Within r²SCAN, CsOsF₈ (P4/nmm) is found to have a ΔEf of -2.1 eV/atom.
Within r²SCAN, LaPdAl₂ (Cmcm) is found to have a ΔEf of -0.8 eV/atom.
SrNiGa4 (Cmcm) was studied in r²SCAN, where its unscreened intraband plasma energy equals 5.20 eV, its lowest of the three principal unscreened plasma energies equals 4.02 eV, its first (lowest) plasmon energy equals 13.41 eV, its plasmonic quality factor −ε1/ε2 at 633 nm equals 0.69, its solar absorptivity of the opaque material equals 30 % and its visible transmittance T_vis at a film thickness of 10 nm equals 21 %.
Within r²SCAN, Ba₂MgAg₄Ga₃ (P4̄m2) is found to have a DOS at the Fermi level of 0.69 per eV per atom.
Within r²SCAN, IrTaO₄ (I4₁md) is found to have an incompressibility of 265 GPa.
NiPt₁₂Cu₃ (P4/mmm) was studied in r²SCAN, where its Fermi-level density of states g(EF) in the presence of SOC equals 0.83 per eV per atom and its cohesive energy Ec including the spin-orbit interaction equals 4.99 eV/atom.
Within r²SCAN+SOC, MgIn₂SnAs₄ (I4̄2m) is found to have a band gap Eg including spin-orbit coupling (r2SCAN) of 0.56 eV.
fergusonite yttrium orthoniobate (C2/c) was studied in r²SCAN, where its bulk/shear modulus ratio equals 2.38, its longitudinal sound velocity equals 6.52 km/s, its transverse wave speed cT equals 3.38 km/s, its Debye velocity equals 3.78 km/s, its Debye temperature equals 488 K and its minimum phonon thermal conductivity equals 1.4 W m-1 K-1.
Li₂TlAlO₄ (I4̄2m) was studied in r²SCAN, where its shortest Al–O bond length equals 1.77 Å, its shortest Li–O bond length equals 1.97 Å and its shortest Tl–O bond length equals 2.16 Å.
Within r²SCAN, Mg₂NiRuAs₂ (Ibam) is found to have an ε2 at 3 eV excluding the intraband (Drude) term of 11 and an ε2 at 5 eV excluding the intraband (Drude) term of 8.9.
orthorhombic Pr₂NiO₄ (Cmce) was studied in HSE06 (remark: 4f moments left out), where its maximum absolute site-projected moment within Ni spheres equals 1.63 μB.
Y₃MnPd₁₂ (P4/mmm) was studied in r²SCAN, where its principal EFG component Vzz at the Mn site equals -0.42 ×10²¹ V/m², its electric field gradient asymmetry η at the manganese nucleus equals 0.00, its unsigned quadrupole coupling constant (QCC) of Mn equals 3.38 MHz and its highest zero-field quadrupole resonance frequency of the Mn nuclei equals 1.01 MHz.
Rb₂ScInBr₆ (R3̄) was studied in r²SCAN+rVV10 shifted to the HSE06 gap, where its no(589 nm) equals 2.03 and its real part of the refractive index for E ∥ c at 589 nm equals 1.98.
Fr₄O₅At (I4) was studied in r²SCAN+rVV10, where its DOS effective mass md* of the conduction band equals 4.6 m_e, its conduction-band effective DOS at 300 K equals 2.5e+20 cm^-3, its energy offset of the next same-spin conduction band equals 0.00 eV, its hole effective mass mp* equals 14 m_e, its hole density-of-states effective mass equals 12 m_e and its effective valence band density of states (300 K) equals 1e+21 cm^-3.
Within r²SCAN, Pt₅Zn₆ (Immm) is found to have an ε2 at 0.5 eV excluding the intraband (Drude) term of 54, an ε2 at 0.75 eV excluding the intraband (Drude) term of 40, an ε2 at 1 eV excluding the intraband (Drude) term of 41, an ε2 at 1.25 eV excluding the intraband (Drude) term of 30, an ε2 at 1.5 eV excluding the intraband (Drude) term of 25 and an ε2 at 2 eV excluding the intraband (Drude) term of 15.
Within r²SCAN, ScPdZn (Cmcm) is found to have a number of electrons in occupied 3d states per Sc atom of 1.9, a centre of gravity of the occupied Sc 3d states with respect to the Fermi energy of -2.00 eV, a number of electrons in occupied 4d states per Pd atom of 9.4, a centre of gravity of the occupied Pd 4d states with respect to the Fermi energy of -3.65 eV, a number of electrons in occupied 3d states per Zn atom of 10 and a centre of gravity of the occupied Zn 3d states with respect to the Fermi energy of -7.42 eV.